[DFT-r2SCAN] trigonal ScMoN₂ (P3m1): net spin moment = 0.00 μB/atom
[r²SCAN+U] orthorhombic SrGe₂O₅ (P2₁2₁2₁): net spin moment = 0.00 μB/atom